Ca3MgO4 (space group Cmmm, no. 65) (uniaxial strain ε = -1.6% along [001]) was studied in hybrid DFT (HSE06), where its calculated smallest direct gap equals 5.576 eV.